Simulation summary

## AlScIn2N4 (#8)
vdW-DF2 results
remark: doubtful
directionally averaged hole effective mass (harmonic mean): 0.747 m_e

## Rb2Ca2PAs (#99)
r2SCAN meta-GGA results
directionally averaged hole effective mass (harmonic mean): 1.279 m_e

## Si2Se3S (P21)
DFT-LDA results
directionally averaged hole effective mass (harmonic mean): 1.018 m_e
highest Gamma-point phonon wavenumber of the calculated cell: 525.4 cm⁻¹
mixing energy relative to SiS2 and SiSe2 in the P21/c structure: 1.229 meV per atom

## Na2ScSbS4 (#10)
DFT (PBEsol) results
remark: doubtful
directionally averaged hole effective mass (harmonic mean): 0.387 m_e